Computed values

When ZrCl2Br2 in P2/c is calculated with rev-vdW-DF2, the heat of formation is -1.83 eV/atom.
When Sc3GeS2 in Immm is calculated with LDA (remark: doubtful: it includes the strain energy of another functional's geometry), the heat of formation is -1.73 eV/atom.
When SrCaRh2O2 in P-4m2 (1 + 1 superlattice) is calculated with TM (remark: doubtful: it includes the strain energy of another functional's geometry), the heat of formation is -1.22 eV/atom.
We ran PBEsol on Pd3Sn in Pmmn and found that its heat of formation is -0.52 eV/atom.